DFT results

Calculations on a (001)-oriented surface of tetragonal GeO$_2$ in I4$_1$/amd (13.7 Å thick film) with GGA-PBE yield a surface formation energy of 1.8 J/m².

Calculations on a (110)-oriented surface of beta-Ga$_2$O$_3$ in C2/m (6.0 Å thick film) with PET-MAD-S 1.6 (machine-learned potential) yield a surface formation energy of 1.3 J/m².